First-principles data

orthorhombic SrLaON (Pmma), at 300 K
functional: r²SCAN
lattice component of thermal conductivity (κ_l): 11 W/m-K
k_L (no isotope scattering): 11 W/m-K
lattice thermal conductivity at a grain size of 100 nm: 6.0 W/m-K
lattice contribution to the thermal diffusivity: 6.0 mm²/s
C_V: 1.77 MJ/(m³ K)
heat-capacity-weighted anharmonic linewidth (% of frequency): 2.6

rhombohedral MgCd4S5 (R3m), at 300 K
functional: r²SCAN+rVV10
lattice thermal conductivity along the a axis: 9.2 W/m-K
lattice contribution to the b-axis thermal conductivity: 9.2 W/m-K
phonon thermal conductivity parallel to c: 5.5 W/m-K

orthorhombic Ca2PN3 (Cmce), at 300 K
functional: r²SCAN
lattice component of thermal conductivity (κ_l): 7.4 W/m-K
k_L (no isotope scattering): 7.4 W/m-K
lattice thermal conductivity at a grain size of 100 nm: 5.2 W/m-K
lattice contribution to the thermal diffusivity: 3.2 mm²/s
C_V: 2.31 MJ/(m³ K)
heat-capacity-weighted anharmonic linewidth (% of frequency): 1.4

monoclinic AgCu2F6 (C2/m), at 300 K
functional: r²SCAN
lattice component of thermal conductivity (κ_l): 2.3 W/m-K
k_L (no isotope scattering): 2.3 W/m-K
lattice thermal conductivity at a grain size of 100 nm: 2.0 W/m-K
lattice contribution to the thermal diffusivity: 0.79 mm²/s
C_V: 2.86 MJ/(m³ K)
heat-capacity-weighted anharmonic linewidth (% of frequency): 6.4